{"formula": "monoclinic MgCdZn₂Sn₂O₈", "sg": "C2/m", "xc": "PBEsol+U", "remark": "doubtful: it includes the strain energy of another functional's geometry", "energy of mixing from MgZnSnO4 and CdZnSnO4 in the Imma structure [meV/atom]": 11.04}